otherwise H-saturated Ge(001)(2×1), reaction PCl3(g) → PCl2* + Cl* (dissociative adsorption) at the two atoms of one dimer (bare Ge and bare Ge), in-plane supercell area 2.56 nm² / r²SCAN+rVV10 / TS distance between the P and Ge atoms that become bonded 2.76 Å / TS distance between the Cl and Ge atoms that become bonded 2.36 Å / TS bond length of the P–Cl bond that is cleaved 2.44 Å / lower bound on the TS imaginary frequency 121 cm-1